the gas-phase ligand exchange Hf(CH3)2I2 + Al(CH3)3 → Hf(CH3)3I + Al(CH3)2I | collision-limit rate theory on PW6B95-D3(BJ)//ωB97X-D3(BJ) (remark: not checked against measurements; no saddle was found, and the real rate may be far lower) | base-10 logarithm of an upper limit to the limiting high-pressure rate constant k_∞ in cm³ molecule⁻¹ s⁻¹ at 100 °C: -13.2 | base-10 logarithm of an upper limit to the limiting high-pressure rate constant k_∞ in cm³ molecule⁻¹ s⁻¹ at 200 °C: -12.3 | base-10 logarithm of an upper limit to the limiting high-pressure rate constant k_∞ in cm³ molecule⁻¹ s⁻¹ at 300 °C: -11.6 | base-10 logarithm of an upper limit to the limiting high-pressure rate constant k_∞ in cm³ molecule⁻¹ s⁻¹ at 400 °C: -11.1
gas-phase protolysis Co(acac)2 + CH3CH(CH3)OH → Co(CH3CH(CH3)O)(acac) + Hacac, Hacac: acetylacetone (enol), acac: acetylacetonate | collision-limit rate theory on PW6B95-D3(BJ)//ωB97X-D3(BJ) (remark: the same calculation in ωB97M-V missed its lab check on rates; no saddle was found, and the real rate may be far lower) | base-10 logarithm of an upper limit to the limiting high-pressure rate constant k_∞ in cm³ molecule⁻¹ s⁻¹ at 100 °C: -24.3 | base-10 logarithm of an upper limit to the limiting high-pressure rate constant k_∞ in cm³ molecule⁻¹ s⁻¹ at 200 °C: -20.9 | base-10 logarithm of an upper limit to the limiting high-pressure rate constant k_∞ in cm³ molecule⁻¹ s⁻¹ at 300 °C: -18.6 | base-10 logarithm of an upper limit to the limiting high-pressure rate constant k_∞ in cm³ molecule⁻¹ s⁻¹ at 400 °C: -17.0
the gas-phase protolysis Al(NH2)F2 + NH3 → Al(NH2)2F + HF | collision-limit rate theory on PW6B95-D3(BJ)//ωB97X-D3(BJ) (remark: the same calculation in ωB97M-V missed its lab check on rates; no saddle was found, and the real rate may be far lower; the pair may be trapped as a complex) | base-10 logarithm of an upper limit to the limiting high-pressure rate constant k_∞ in cm³ molecule⁻¹ s⁻¹ at 100 °C: -22.3 | base-10 logarithm of an upper limit to the limiting high-pressure rate constant k_∞ in cm³ molecule⁻¹ s⁻¹ at 200 °C: -19.5 | base-10 logarithm of an upper limit to the limiting high-pressure rate constant k_∞ in cm³ molecule⁻¹ s⁻¹ at 300 °C: -17.6 | base-10 logarithm of an upper limit to the limiting high-pressure rate constant k_∞ in cm³ molecule⁻¹ s⁻¹ at 400 °C: -16.3
homogeneous gas-phase protolytic reaction between Zr(NH2)F3 and NH3 producing Zr(NH2)2F2 and HF | collision-limit rate theory on PBE0-D3(BJ)//ωB97X-D3(BJ) (remark: the same calculation in ωB97M-V missed its lab check on rates; no saddle was found, and the real rate may be far lower) | base-10 logarithm of an upper limit to the limiting high-pressure rate constant k_∞ in cm³ molecule⁻¹ s⁻¹ at 100 °C: -25.0 | base-10 logarithm of an upper limit to the limiting high-pressure rate constant k_∞ in cm³ molecule⁻¹ s⁻¹ at 200 °C: -21.6 | base-10 logarithm of an upper limit to the limiting high-pressure rate constant k_∞ in cm³ molecule⁻¹ s⁻¹ at 300 °C: -19.4 | base-10 logarithm of an upper limit to the limiting high-pressure rate constant k_∞ in cm³ molecule⁻¹ s⁻¹ at 400 °C: -17.8
gas-phase ligand exchange Hf(N(CH3)2)4 + Al(CH3)2Cl → Hf(N(CH3)2)3Cl + Al(N(CH3)2)(CH3)2 | collision theory for hard spheres 5 Å across (remark: not checked against measurements; no saddle was found, and the real rate may be far lower; one step's saddle wasn't found in DFT; the pair may be trapped as a complex) | base-10 logarithm of an upper limit to the limiting high-pressure rate constant k_∞ in cm³ molecule⁻¹ s⁻¹ at 100 °C: -9.6 | base-10 logarithm of an upper limit to the limiting high-pressure rate constant k_∞ in cm³ molecule⁻¹ s⁻¹ at 200 °C: -9.5 | base-10 logarithm of an upper limit to the limiting high-pressure rate constant k_∞ in cm³ molecule⁻¹ s⁻¹ at 300 °C: -9.5 | base-10 logarithm of an upper limit to the limiting high-pressure rate constant k_∞ in cm³ molecule⁻¹ s⁻¹ at 400 °C: -9.5
the gas-phase protolysis Sc(CH3O)Br2 + CH3OH → Sc(CH3O)2Br + HBr | collision-limit rate theory on ωB97M-V//ωB97X-D3(BJ) (remark: this method missed its lab check on rates; no saddle was found, and the real rate may be far lower; the pair may be trapped as a complex) | base-10 logarithm of an upper limit to the limiting high-pressure rate constant k_∞ in cm³ molecule⁻¹ s⁻¹ at 100 °C: -14.0 | base-10 logarithm of an upper limit to the limiting high-pressure rate constant k_∞ in cm³ molecule⁻¹ s⁻¹ at 200 °C: -13.1 | base-10 logarithm of an upper limit to the limiting high-pressure rate constant k_∞ in cm³ molecule⁻¹ s⁻¹ at 300 °C: -12.6 | base-10 logarithm of an upper limit to the limiting high-pressure rate constant k_∞ in cm³ molecule⁻¹ s⁻¹ at 400 °C: -12.2
ligand redistribution YCl3(g) + Zn(C2H5)2(g) → Y(C2H5)Cl2(g) + Zn(C2H5)Cl(g) | collision-limit rate theory on CCSD(T)//ωB97X-D3(BJ) (remark: not checked against measurements; no saddle was found, and the real rate may be far lower) | base-10 logarithm of an upper limit to the limiting high-pressure rate constant k_∞ in cm³ molecule⁻¹ s⁻¹ at 100 °C: -18.2 | base-10 logarithm of an upper limit to the limiting high-pressure rate constant k_∞ in cm³ molecule⁻¹ s⁻¹ at 200 °C: -16.2 | base-10 logarithm of an upper limit to the limiting high-pressure rate constant k_∞ in cm³ molecule⁻¹ s⁻¹ at 300 °C: -14.9 | base-10 logarithm of an upper limit to the limiting high-pressure rate constant k_∞ in cm³ molecule⁻¹ s⁻¹ at 400 °C: -14.0
ligand redistribution WHCl4(g) + BH3(g) → WH2Cl3(g) + BH2Cl(g) | collision theory for hard spheres 5 Å across (remark: not checked against measurements; no saddle was found, and the real rate may be far lower) | base-10 logarithm of an upper limit to the limiting high-pressure rate constant k_∞ in cm³ molecule⁻¹ s⁻¹ at 100 °C: -9.2 | base-10 logarithm of an upper limit to the limiting high-pressure rate constant k_∞ in cm³ molecule⁻¹ s⁻¹ at 200 °C: -9.2 | base-10 logarithm of an upper limit to the limiting high-pressure rate constant k_∞ in cm³ molecule⁻¹ s⁻¹ at 300 °C: -9.1 | base-10 logarithm of an upper limit to the limiting high-pressure rate constant k_∞ in cm³ molecule⁻¹ s⁻¹ at 400 °C: -9.1
homogeneous gas-phase protolytic reaction between RhCl2I and HI producing RhClI2 and HCl | collision-limit rate theory on ωB97M-V//ωB97X-D3(BJ) (remark: this method missed its lab check on rates; no saddle was found, and the real rate may be far lower; a ground state's spin is unsure; needs a change of spin, so may be far slower) | log10 of the upper limit to the high-pressure rate constant (cm³ molecule⁻¹ s⁻¹) for the singlet pathway at 100 °C: -9.6 | log10 of the upper limit to the high-pressure rate constant (cm³ molecule⁻¹ s⁻¹) for the singlet pathway at 200 °C: -9.6 | log10 of the upper limit to the high-pressure rate constant (cm³ molecule⁻¹ s⁻¹) for the singlet pathway at 300 °C: -9.5 | log10 of the upper limit to the high-pressure rate constant (cm³ molecule⁻¹ s⁻¹) for the singlet pathway at 400 °C: -9.5
the gas-phase ligand exchange HfH3Cl + SiH4 → HfH4 + SiH3Cl | collision-limit rate theory on r2SCAN-D4//ωB97X-D3(BJ) (remark: not checked against measurements; no saddle was found, and the real rate may be far lower) | base-10 logarithm of an upper limit to the limiting high-pressure rate constant k_∞ in cm³ molecule⁻¹ s⁻¹ at 100 °C: -29.6 | base-10 logarithm of an upper limit to the limiting high-pressure rate constant k_∞ in cm³ molecule⁻¹ s⁻¹ at 200 °C: -25.3 | base-10 logarithm of an upper limit to the limiting high-pressure rate constant k_∞ in cm³ molecule⁻¹ s⁻¹ at 300 °C: -22.5 | base-10 logarithm of an upper limit to the limiting high-pressure rate constant k_∞ in cm³ molecule⁻¹ s⁻¹ at 400 °C: -20.5
gas-phase silylation reaction YCl3 + SiHCl3 → Y(SiCl3)Cl2 + HCl | collision-limit rate theory on PBE0-D3(BJ)//ωB97X-D3(BJ) (remark: not checked against measurements; no saddle was found, and the real rate may be far lower; a species has a lower isomer; an atom bridges the metal and another atom in the product) | base-10 logarithm of an upper limit to the limiting high-pressure rate constant k_∞ in cm³ molecule⁻¹ s⁻¹ at 100 °C: -29.6 | base-10 logarithm of an upper limit to the limiting high-pressure rate constant k_∞ in cm³ molecule⁻¹ s⁻¹ at 200 °C: -25.4 | base-10 logarithm of an upper limit to the limiting high-pressure rate constant k_∞ in cm³ molecule⁻¹ s⁻¹ at 300 °C: -22.7 | base-10 logarithm of an upper limit to the limiting high-pressure rate constant k_∞ in cm³ molecule⁻¹ s⁻¹ at 400 °C: -20.8
gas-phase protolysis Rh(acac)(cod) + (CH3)3CNH2 → Rh((CH3)3CNH)(cod) + Hacac, Hacac: acetylacetone (enol), acac: acetylacetonate, cod: 1,5-cyclooctadiene | collision-limit rate theory on ωB97M-V//ωB97X-D3(BJ) (remark: this method missed its lab check on rates; no saddle was found, and the real rate may be far lower) | base-10 logarithm of an upper limit to the limiting high-pressure rate constant k_∞ in cm³ molecule⁻¹ s⁻¹ at 100 °C: -30.8 | base-10 logarithm of an upper limit to the limiting high-pressure rate constant k_∞ in cm³ molecule⁻¹ s⁻¹ at 200 °C: -26.1 | base-10 logarithm of an upper limit to the limiting high-pressure rate constant k_∞ in cm³ molecule⁻¹ s⁻¹ at 300 °C: -23.1 | base-10 logarithm of an upper limit to the limiting high-pressure rate constant k_∞ in cm³ molecule⁻¹ s⁻¹ at 400 °C: -21.0
gas-phase ligand exchange Zn(C2H5)2 + Al(N(CH3)2)3 → Zn(N(CH3)2)(C2H5) + Al(N(CH3)2)2(C2H5) | collision-limit rate theory on r2SCAN-D4//ωB97X-D3(BJ) (remark: not checked against measurements; no saddle was found, and the real rate may be far lower; the pair may be trapped as a complex) | base-10 logarithm of an upper limit to the limiting high-pressure rate constant k_∞ in cm³ molecule⁻¹ s⁻¹ at 100 °C: -14.9 | base-10 logarithm of an upper limit to the limiting high-pressure rate constant k_∞ in cm³ molecule⁻¹ s⁻¹ at 200 °C: -13.5 | base-10 logarithm of an upper limit to the limiting high-pressure rate constant k_∞ in cm³ molecule⁻¹ s⁻¹ at 300 °C: -12.5 | base-10 logarithm of an upper limit to the limiting high-pressure rate constant k_∞ in cm³ molecule⁻¹ s⁻¹ at 400 °C: -11.9
the gas-phase protolysis GaF3 + (CH3)3CNH2 → Ga((CH3)3CNH)F2 + HF | collision-limit rate theory on CCSD(T)//ωB97X-D3(BJ) (remark: the same calculation in ωB97M-V missed its lab check on rates; no saddle was found, and the real rate may be far lower; the pair may be trapped as a complex) | base-10 logarithm of an upper limit to the limiting high-pressure rate constant k_∞ in cm³ molecule⁻¹ s⁻¹ at 100 °C: -11.5 | base-10 logarithm of an upper limit to the limiting high-pressure rate constant k_∞ in cm³ molecule⁻¹ s⁻¹ at 200 °C: -11.2 | base-10 logarithm of an upper limit to the limiting high-pressure rate constant k_∞ in cm³ molecule⁻¹ s⁻¹ at 300 °C: -11.0 | base-10 logarithm of an upper limit to the limiting high-pressure rate constant k_∞ in cm³ molecule⁻¹ s⁻¹ at 400 °C: -10.8
Al(CH3CH)(C2H5)2 + HBr abstraction channel of the gas-phase Br + Al(C2H5)3 reaction | collision-limit rate theory on PW6B95-D3(BJ)//ωB97X-D3(BJ) (remark: no saddle was found, and the real rate may be far lower; the pair may be trapped as a complex) | base-10 logarithm of an upper limit to the limiting high-pressure rate constant k_∞ in cm³ molecule⁻¹ s⁻¹ at 100 °C: -10.5 | base-10 logarithm of an upper limit to the limiting high-pressure rate constant k_∞ in cm³ molecule⁻¹ s⁻¹ at 200 °C: -10.0 | base-10 logarithm of an upper limit to the limiting high-pressure rate constant k_∞ in cm³ molecule⁻¹ s⁻¹ at 300 °C: -9.7 | base-10 logarithm of an upper limit to the limiting high-pressure rate constant k_∞ in cm³ molecule⁻¹ s⁻¹ at 400 °C: -9.5
gas-phase abstraction Si(CH3)3(N(CH3)2) + Br → Si(CH3)3(N(CH2)(CH3)) + HBr | collision-limit rate theory on PBE0-D3(BJ)//ωB97X-D3(BJ) (remark: no saddle was found, and the real rate may be far lower) | base-10 logarithm of an upper limit to the limiting high-pressure rate constant k_∞ in cm³ molecule⁻¹ s⁻¹ at 100 °C: -9.6 | base-10 logarithm of an upper limit to the limiting high-pressure rate constant k_∞ in cm³ molecule⁻¹ s⁻¹ at 200 °C: -9.5 | base-10 logarithm of an upper limit to the limiting high-pressure rate constant k_∞ in cm³ molecule⁻¹ s⁻¹ at 300 °C: -9.4 | base-10 logarithm of an upper limit to the limiting high-pressure rate constant k_∞ in cm³ molecule⁻¹ s⁻¹ at 400 °C: -9.4
homogeneous gas-phase protolytic reaction between Ti(NH2)3Br and NH3 producing Ti(NH2)4 and HBr | collision-limit rate theory on PBE0-D3(BJ)//ωB97X-D3(BJ) (remark: the same calculation in ωB97M-V missed its lab check on rates; no saddle was found, and the real rate may be far lower) | base-10 logarithm of an upper limit to the limiting high-pressure rate constant k_∞ in cm³ molecule⁻¹ s⁻¹ at 100 °C: -24.2 | base-10 logarithm of an upper limit to the limiting high-pressure rate constant k_∞ in cm³ molecule⁻¹ s⁻¹ at 200 °C: -20.9 | base-10 logarithm of an upper limit to the limiting high-pressure rate constant k_∞ in cm³ molecule⁻¹ s⁻¹ at 300 °C: -18.8 | base-10 logarithm of an upper limit to the limiting high-pressure rate constant k_∞ in cm³ molecule⁻¹ s⁻¹ at 400 °C: -17.2
gas-phase reaction Sc(N(CH3)2)3 + Al(CH3)3 → Sc(N(CH3)2)2(CH3) + Al(N(CH3)2)(CH3)2 | collision-limit rate theory on ωB97M-V//ωB97X-D3(BJ) (remark: not checked against measurements; no saddle was found, and the real rate may be far lower; the pair may be trapped as a complex) | base-10 logarithm of an upper limit to the limiting high-pressure rate constant k_∞ in cm³ molecule⁻¹ s⁻¹ at 100 °C: -11.0 | base-10 logarithm of an upper limit to the limiting high-pressure rate constant k_∞ in cm³ molecule⁻¹ s⁻¹ at 200 °C: -10.6 | base-10 logarithm of an upper limit to the limiting high-pressure rate constant k_∞ in cm³ molecule⁻¹ s⁻¹ at 300 °C: -10.2 | base-10 logarithm of an upper limit to the limiting high-pressure rate constant k_∞ in cm³ molecule⁻¹ s⁻¹ at 400 °C: -10.0
ligand redistribution TiH3Cl(g) + BH3(g) → TiH4(g) + BH2Cl(g) | collision-limit rate theory on ωB97M-V//ωB97X-D3(BJ) (remark: not checked against measurements; no saddle was found, and the real rate may be far lower; the pair may be trapped as a complex) | base-10 logarithm of an upper limit to the limiting high-pressure rate constant k_∞ in cm³ molecule⁻¹ s⁻¹ at 100 °C: -24.9 | base-10 logarithm of an upper limit to the limiting high-pressure rate constant k_∞ in cm³ molecule⁻¹ s⁻¹ at 200 °C: -21.6 | base-10 logarithm of an upper limit to the limiting high-pressure rate constant k_∞ in cm³ molecule⁻¹ s⁻¹ at 300 °C: -19.4 | base-10 logarithm of an upper limit to the limiting high-pressure rate constant k_∞ in cm³ molecule⁻¹ s⁻¹ at 400 °C: -17.9
ligand redistribution RhHCl2(g) + AlH3(g) → RhH2Cl(g) + AlH2Cl(g) | collision theory for hard spheres 5 Å across (remark: not checked against measurements; no saddle was found, and the real rate may be far lower; needs a change of spin, so may be far slower) | log10 of the upper limit to the high-pressure rate constant (cm³ molecule⁻¹ s⁻¹) for the singlet pathway at 100 °C: -9.4 | log10 of the upper limit to the high-pressure rate constant (cm³ molecule⁻¹ s⁻¹) for the singlet pathway at 200 °C: -9.3 | log10 of the upper limit to the high-pressure rate constant (cm³ molecule⁻¹ s⁻¹) for the singlet pathway at 300 °C: -9.3 | log10 of the upper limit to the high-pressure rate constant (cm³ molecule⁻¹ s⁻¹) for the singlet pathway at 400 °C: -9.2
homogeneous gas-phase protolytic reaction between ZrH2Cl2 and H2 producing ZrH3Cl and HCl | collision-limit rate theory on ωB97M-V//ωB97X-D3(BJ) (remark: this method missed its lab check on rates; no saddle was found, and the real rate may be far lower) | base-10 logarithm of an upper limit to the limiting high-pressure rate constant k_∞ in cm³ molecule⁻¹ s⁻¹ at 100 °C: -36.9 | base-10 logarithm of an upper limit to the limiting high-pressure rate constant k_∞ in cm³ molecule⁻¹ s⁻¹ at 200 °C: -30.8 | base-10 logarithm of an upper limit to the limiting high-pressure rate constant k_∞ in cm³ molecule⁻¹ s⁻¹ at 300 °C: -26.9 | base-10 logarithm of an upper limit to the limiting high-pressure rate constant k_∞ in cm³ molecule⁻¹ s⁻¹ at 400 °C: -24.1
homogeneous gas-phase protolytic reaction between NbH3F2 and H2 producing NbH4F and HF | collision-limit rate theory on ωB97M-V//ωB97X-D3(BJ) (remark: this method missed its lab check on rates; no saddle was found, and the real rate may be far lower) | base-10 logarithm of an upper limit to the limiting high-pressure rate constant k_∞ in cm³ molecule⁻¹ s⁻¹ at 100 °C: -38.0 | base-10 logarithm of an upper limit to the limiting high-pressure rate constant k_∞ in cm³ molecule⁻¹ s⁻¹ at 200 °C: -31.5 | base-10 logarithm of an upper limit to the limiting high-pressure rate constant k_∞ in cm³ molecule⁻¹ s⁻¹ at 300 °C: -27.3 | base-10 logarithm of an upper limit to the limiting high-pressure rate constant k_∞ in cm³ molecule⁻¹ s⁻¹ at 400 °C: -24.3
gas-phase protolysis Co(tmeda)Cl2 + CH3CH(CH3)OH → Co(CH3CH(CH3)O)(tmeda)Cl + HCl, tmeda: tetramethylethylenediamine | collision-limit rate theory on PBE0-D3(BJ)//ωB97X-D3(BJ) (remark: the same calculation in ωB97M-V missed its lab check on rates; no saddle was found, and the real rate may be far lower) | base-10 logarithm of an upper limit to the limiting high-pressure rate constant k_∞ in cm³ molecule⁻¹ s⁻¹ at 100 °C: -24.3 | base-10 logarithm of an upper limit to the limiting high-pressure rate constant k_∞ in cm³ molecule⁻¹ s⁻¹ at 200 °C: -21.6 | base-10 logarithm of an upper limit to the limiting high-pressure rate constant k_∞ in cm³ molecule⁻¹ s⁻¹ at 300 °C: -19.8 | base-10 logarithm of an upper limit to the limiting high-pressure rate constant k_∞ in cm³ molecule⁻¹ s⁻¹ at 400 °C: -18.6
gas-phase reaction of Sb(N(CH3)2)3 with OH to form Sb(CH3NCH2)(N(CH3)2)2 and H2O | collision theory for hard spheres 5 Å across (remark: not checked against measurements; no saddle was found, and the real rate may be far lower) | base-10 logarithm of an upper limit to the limiting high-pressure rate constant k_∞ in cm³ molecule⁻¹ s⁻¹ at 100 °C: -9.3 | base-10 logarithm of an upper limit to the limiting high-pressure rate constant k_∞ in cm³ molecule⁻¹ s⁻¹ at 200 °C: -9.2 | base-10 logarithm of an upper limit to the limiting high-pressure rate constant k_∞ in cm³ molecule⁻¹ s⁻¹ at 300 °C: -9.2 | base-10 logarithm of an upper limit to the limiting high-pressure rate constant k_∞ in cm³ molecule⁻¹ s⁻¹ at 400 °C: -9.1